Simulation summary

We ran PBEsol on Rh self-diffusion along the coincidence interface of Rh(111) with O-terminated α-quartz SiO2(0001) (13:4 coincidence cell, rotation angle 13.9°, SiO2 strained by -1.5% and -1.5%) (remark: the same calculation in r2SCAN missed its lab check; an idealized interface; metastable, as the host can rebuild around the defect) and found that its Rh self-interstitial atom formation energy is 1.12 eV.